formula & symmetry & functional & calculated bandgap energy [eV] \\
\hline
MgSO4·5H2O & P-1 & HSE06 hybrid DFT & 7.42 \\